Simulation summary

Q: What does r²SCAN give for La3Rh7Sb4 [C2/m, #12]?
A: The unscreened free-electron (Drude) plasma energy is 2.41 eV, the minimum unscreened plasma energy over polarizations is 1.96 eV, the lowest bulk plasmon energy is 13.63 eV, the solar energy absorption of an opaque layer is 45 %, the luminous transmittance T_lum for a 10 nm thin film is 27 % and the bandwidth of hyperbolic dispersion is 0.00 eV.

Q: What does r²SCAN give for SrCaAu [Pnma, #62]?
A: The unscreened free-electron (Drude) plasma energy is 2.91 eV, the minimum unscreened plasma energy over polarizations is 2.62 eV, the lowest bulk plasmon energy is 3.48 eV, the transparency bandwidth above the plasmon resonance is 0.00 eV, the localized surface plasmon resonance quality factor −ε1/ε2 at 633 nm is 0.98 and the solar energy absorption of an opaque layer is 35 %.

Q: What does r²SCAN give for ScMo13P9 [P-6m2, #187]?
A: The unscreened free-electron (Drude) plasma energy is 2.45 eV, the minimum unscreened plasma energy over polarizations is 2.00 eV, the lowest bulk plasmon energy is 22.44 eV, the solar energy absorption of an opaque layer is 40 %, the luminous transmittance T_lum for a 10 nm thin film is 18 % and the bandwidth of hyperbolic dispersion is 0.00 eV.

Q: What does r²SCAN give for Nb3W2Mo [Imma, #74]?
A: The unscreened free-electron (Drude) plasma energy is 7.76 eV, the minimum unscreened plasma energy over polarizations is 7.32 eV, the lowest bulk plasmon energy is 12.10 eV, the localized surface plasmon resonance quality factor −ε1/ε2 at 633 nm is 0.22, the solar energy absorption of an opaque layer is 33 % and the luminous transmittance T_lum for a 10 nm thin film is 21 %.